DFT results

PdCu2Te6 in P-31m; r2SCAN; heat of formation -0.1 eV atom⁻¹
Fe2Pd5Ni2Si in P4/mmm; r2SCAN (remark: doubtful: it includes the strain energy of another functional's geometry); heat of formation -0.1 eV atom⁻¹
VTaCTe2 in P3m1; HSE06+D3(BJ); heat of formation -0.5 eV atom⁻¹
LiMnAs in P4/nmm; revTPSS (remark: not the ground state); heat of formation -0.3 eV atom⁻¹
CdHg2S2Se in Cmc21; HSE06; heat of formation -0.4 eV atom⁻¹
Sr2NF in Fd-3m; OFR2 (remark: doubtful: it includes the strain energy of another functional's geometry); heat of formation -2.0 eV atom⁻¹
La2Pd3CuAl4 in P-4m2; vdW-DF-cx (remark: doubtful: it includes the strain energy of another functional's geometry); heat of formation -0.7 eV atom⁻¹
Pt5ZnAl2 in Cmmm; HSE06 (remark: doubtful: it includes the strain energy of another functional's geometry); heat of formation -1.0 eV atom⁻¹
La2Ni4ZnGa3 in P-4m2; MACE-MPA-0 (machine-learned potential); heat of formation -0.5 eV atom⁻¹
CrPt4 in P-1; PBEsol; heat of formation -0.2 eV atom⁻¹
ZrMnCoSn in F-43m; r²SCAN+rVV10; heat of formation -0.1 eV atom⁻¹
Ti3PtS4Te4 in P2/m; rev-vdW-DF2; heat of formation -0.8 eV atom⁻¹
Ti4MnPd3 in P4/mmm; PBEsol; heat of formation -0.5 eV atom⁻¹
ScFe5 in P6/mmm; MS-B86bl (remark: doubtful: it includes the strain energy of another functional's geometry); heat of formation 0.0 eV atom⁻¹
In5CuSe6S2 in R3m; r2SCAN; heat of formation -0.7 eV atom⁻¹
Ti2C in P-3m1; PBEsol; heat of formation -0.7 eV atom⁻¹